DFT results

- Pd<sub>2</sub>Cu<sub>13</sub> (1-21) surface (P-1): r2SCAN surface energy per unit area 1.53 J/m^2
- hexagonal Ni$_8$LaSrB$_2$ (P6/mmm, #191), (11$\bar{2}$1) face, no spin: PBEsol surface energy per unit area 1.97 J/m^2
- Hg3BeTe4 (P-43m), (110) surface: r2SCAN surface energy per unit area 0.18 J/m^2
- MgCd2Se3 (Cc), (33-1) surface: r2SCAN+rVV10 surface energy per unit area 0.53 J/m^2